r2SCAN with HSE06 band edges predicts that a Ge(P) center in Al3GaP4 (P-43m, No. 215) (ordered phase of the alloy) (remark: this method missed its lab check) has a highest stable charge of 1 e and a lowest stable charge of -1 e.

r2SCAN with HSE06 band edges predicts that a K(Al) center in AlGa7As8 (F-43m, No. 216) (ordered phase of the alloy) has a highest stable charge of 0.00 e and a lowest stable charge of -2 e.

r2SCAN+rVV10 with HSE06 band edges predicts that Ag on Sb's site in orthorhombic Sb2Se3 (Pnma) (on the 4c site with 6 Se neighbours at a mean 2.95 Å) has a highest stable charge of 1 e.